When an O atom (in COS; bonded to C, and to Hf of the surface; accepting an H bond from O) of reacted COS (turned into CHO2S (with OH from the slab, on Hf)) on hydroxylated monoclinic HfO2(-111), with 2.3 terminal OH and 2.3 bridging OH per nm² (coverage 0.76 per nm²) is calculated with HSE06 ΔSCF on r²SCAN+rVV10 geometries (remark: its lab check passed, but had no case like this; other products may be lower), the O 1s binding energy (referenced to the vacuum level of the adsorbate-free surface, calibrated to one measured line) is 537.51 eV and the EB(O 1s) − EB(substrate O 1s) is 2.32 eV.